DFT results

With LDA, we obtain for MnS2 (Pa-3) (remark: doubtful: it includes the strain energy of another functional's geometry) a formation energy of -0.72 eV/atom. When MnS2 (hauserite, Pa-3) is measured, the formation enthalpy is -223.8 kJ/mol (298.15 K). Calculations on Sr2InNbO6 (Fm-3m) with r2SCAN (remark: doubtful: it includes the strain energy of another functional's geometry) yield a formation energy of -2.90 eV/atom. Calculations on Tb3Co4P4 (Pmmm) with PBE yield a formation energy of -1.05 eV/atom. Calculations on ordered In0.75Ga0.25P (Cmmm, No. 65) with PBEsol yield a formation energy of -0.02 eV/atom. With LDA, we obtain for VCr3Si4 (R3) a formation energy of -0.38 eV/atom. Calculations on ordered AlP0.5As0.5 (R3m, No. 160) with r2SCAN (remark: doubtful: it includes the strain energy of another functional's geometry) yield a formation energy of -0.69 eV/atom. Calculations on Al2CS (P3m1) with PW91 (remark: doubtful: it includes the strain energy of another functional's geometry) yield a formation energy of -0.52 eV/atom. Calculations on Pd4S5F3 (Imm2) with PBE yield a formation energy of -0.32 eV/atom. With SevenNet-0 (machine-learned potential), we obtain for BiScO3 (bismuth scandium oxide) (P3m1, No. 156) a formation energy of -2.26 eV/atom. Calculations on orthorhombic zinc germanium dinitride with AM05 yield a formation energy of -0.35 eV/atom. Calculations on Al2Sc6CN (Fm-3m, No. 225) with r2SCAN yield a formation energy of -0.99 eV/atom. With PBE, we obtain for ordered Sc0.5In0.5N (P3m1, No. 156) a formation energy of -0.78 eV/atom. Calculations on TaOTe (Pmn21, No. 31) with r2SCAN (remark: doubtful: it includes the strain energy of another functional's geometry) yield a formation energy of -1.29 eV/atom. With r2SCAN+D4, we obtain for MgZn2O3 (Cm) (Cm order with 50% unlike pairs) (remark: doubtful: it includes the strain energy of another functional's geometry) a formation energy of -2.13 eV/atom. With LAK, we obtain for MgZnSSe (P3m1) a formation energy of -1.23 eV/atom. With PET-MAD-S 1.6 (machine-learned potential), we obtain for MoSnS4 (P3m1, No. 156) (remark: doubtful: it includes the strain energy of another functional's geometry) a formation energy of -0.53 eV/atom. With optB88-vdW, we obtain for Nb2TaAsO10 (Amm2, No. 38) (remark: doubtful: it includes the strain energy of another functional's geometry) a formation energy of -2.36 eV/atom. Calculations on BaCuSnO4 (I4mm) with SevenNet-l3i5 (machine-learned potential) yield a formation energy of -1.40 eV/atom. Calculations on Sr2HfTaO6 (P4/mmm) with MACE-MPA-0 (machine-learned potential) yield a formation energy of -3.26 eV/atom. With r2SCAN, we obtain for TaN (tantalum(III) nitride) (I41md, No. 109) a formation energy of -1.30 eV/atom. Experiment gives TaN (phase not stated) a formation enthalpy of -252.3 kJ/mol, or -1.307 eV/atom (298 K). With MACE-MPA-0 (machine-learned potential), we obtain for Cu3Co (Pmmm, No. 47) a formation energy of 0.12 eV/atom. With PBE, we obtain for In3GaO6 (R3) a formation energy of -1.60 eV/atom. Calculations on SnSb2Te4 (I-4m2, No. 119) with TPSS (remark: doubtful: it includes the strain energy of another functional's geometry) yield a formation energy of -0.08 eV/atom. Experiment gives SnSb2Te4 (R-3m) a formation enthalpy of -143.6 kJ/mol (298 K, EMF measurements). Calculations on MoTi2ZrSi8 (C222, No. 21) with PW91 (remark: doubtful: it includes the strain energy of another functional's geometry) yield a formation energy of -0.49 eV/atom.